Task: estimate the G0W0@ωB97X-D3(BJ)//ωB97X-D3(BJ) result for gaseous InMe2(iPr-amd) (name: (N,N'-diisopropylacetamidinato)dimethylindium) (remark: not checked against measurements).
Answer: EB of occupied level 26 (numbered from the HOMO, degenerate levels grouped) 23.5 eV, EB of occupied level 27 (numbered from the HOMO, degenerate levels grouped) 23.6 eV, EB of occupied level 28 (numbered from the HOMO, degenerate levels grouped) 24.9 eV, EB of occupied level 29 (numbered from the HOMO, degenerate levels grouped) 26.7 eV and EB of occupied level 30 (numbered from the HOMO, degenerate levels grouped) 28.8 eV